cubic YMg(100) deposited on orthorhombic Na3AgO2(001) by r²SCAN+rVV10 (remark: this method failed a lab check: work of separation) → work per unit area to separate the interface into two free surfaces 2.31 J/m²